Computed values

Task: estimate the r2SCAN+rVV10 result for triisobutylaluminium adsorbed on a full inhibitor layer of aniline (bound by aniline → C6H6N* + ½ H2; 1.9 per nm²) on Ru (0001), bare (cell footprint 1.57 nm²).
Answer: shortest distance from the molecule's Al to an inhibitor's N 2.02 Å, height of the precursor's Al above the undisturbed layer's top heavy atom 1.7 Å and net Bader charge of the adsorbed molecule 0.03 e